Simulation summary

Compound, Case, Method, Remark, Result
amorphous InGaZnO_x (In/Ga/Zn molar ratio 3/2/1), "O atom (neighbours Ga at 1.82 Å (which has 4 O), Zn at 2.05 Å (4 O), Zn at 2.12 Å (5 O), In at 2.18 Å (5 O); 2.57 Å from the defect) at an O vacancy (charge 0; the missing O was bonded to 2 In and 1 Ga; nearest metals In at 1.7 Å, In at 1.8 Å, Ga at 2.4 Å, In at 3.0 Å and Ga at 3.4 Å), broadened by 1 eV, energy scale aligned to the experimental peak of ZnO", r2SCAN with half a core hole, not checked against measurements; a learned potential made the glass, absolute height of the 1st of 2 peaks in the oxygen K-edge absorption spectrum 1.21 Mb; O K-edge absorption cross section at the 2nd of 2 peaks 0.43 Mb
"InGaZnO4 (amorphous, low density, 5.53 g/cm³)", "mean spectrum of 8 random O atoms, quenched sample no. 5, free of defects, convolved with a 1 eV broadening function, energies calibrated on the observed peak of ZnO", LAK with a full core hole on r2SCAN geometries, not checked against measurements; a learned potential made the glass, peak photoabsorption cross section in the single-peaked O K-edge spectrum 1.01 Mb
amorphous InGaZnO_x (In/Ga/Zn molar ratio 4/1/1), "O atom (neighbours Ga at 1.85 Å (which has 4 O), In at 2.10 Å (4 O), In at 2.49 Å (6 O)), quenched sample no. 7, free of defects, convolved with a 1 eV broadening function, energies calibrated on the observed peak of ZnO", LAK with a full core hole on r2SCAN geometries, not checked against measurements; a learned potential made the glass, absolute height of the 1st of 3 peaks in the oxygen K-edge absorption spectrum 1.12 Mb; O K-edge absorption cross section at the 2nd of 3 peaks 0.47 Mb; oxygen K-edge X-ray absorption cross section at peak 3 of 3 0.35 Mb
amorphous InGaZnO_x (In/Ga/Zn molar ratio 2/1/3), "O atom (of a hydroxyl; neighbours Zn at 2.01 Å (which has 5 O), Zn at 2.01 Å (4 O), Zn at 2.02 Å (4 O); H at 0.971 Å; 0.97 Å from the defect) at interstitial H (charge +1; as a hydroxyl; nearest metals Zn at 2.2 Å, Zn at 2.4 Å, Zn at 2.4 Å, Zn at 2.5 Å and Zn at 3.2 Å), broadened by 1 eV, energy scale aligned to the experimental peak of ZnO", LAK with a full core hole on r2SCAN geometries, not checked against measurements; a learned potential made the glass; includes a lasting rearrangement of the glass, absolute height of the 1st of 2 peaks in the oxygen K-edge absorption spectrum 0.98 Mb; O K-edge absorption cross section at the 2nd of 2 peaks 1.23 Mb